Calculated properties

Rh on In's site in ZnInGaO4 (R3m) (ordered model, neutral, 1e20 defects/cm³, averaged over directions) was studied in PBEsol (partly with r2SCAN force constants) + T-matrix and Boltzmann transport (remark: the same calculation in r2SCAN missed its lab check; the real, disordered material conducts heat much less well), where its phonon thermal conductivity at 200 K equals 36.6 W/m·K, its phonon thermal conductivity at 400 K equals 15.3 W/m·K and its phonon thermal conductivity at 600 K equals 9.70 W/m·K.